PBE run on CuZnSSe (P3m1), +2% biaxial strain in the (10-10) plane finished: atomic volume = 21 A^3/atom
LDA run on AuGaSSe (P3m1), at the lattice parameters of AuAlSSe finished: near-Fermi-level density of states (DOS, window half-width ≈ 0.2 eV) = 0.213 states/eV per atom, Fermi velocity averaged over the Fermi surface = 3.040 10⁵ m/s
PBEsol run on copper cadmium tin oxide (Cu2CdSnO4) (P-3m1) finished: degree of spin polarisation around EF = -35.21 %, maximum local spin moment = 0.176 μB
HSE06 run on Cs4ZrGeCl12 (R-3m) finished: theoretical band gap = 4.0 eV
PBE run on ordered Zr0.5Ti0.5Si (Pmmm) finished: near-Fermi-level density of states (DOS, window half-width ≈ 0.2 eV) = 0.505 states/eV per atom, Fermi velocity averaged over the Fermi surface = 4.678 10⁵ m/s
r²SCAN run on KNaNb2O6 (KNN) (R3) finished: average electron effective mass = 0.80 m0
PBE+D3(BJ) run on eta-AuSn4 (Ccce), -2.25% biaxial strain in the (001) plane finished: near-Fermi-level density of states (DOS, window half-width ≈ 0.2 eV) = 0.452 states/eV per atom, average in-plane stress (tensile positive) = -2.365 GPa
PBEsol run on barium zirconium tin oxide (Ba3ZrSn2O9) (P4/mmm), at the lattice parameters of Ba3ZrTi2O9 finished: avg. NN distance rNN = 2.184 angstrom, ⟨dNN⟩ (Sn site, 6-fold coordination) = 2.020 angstrom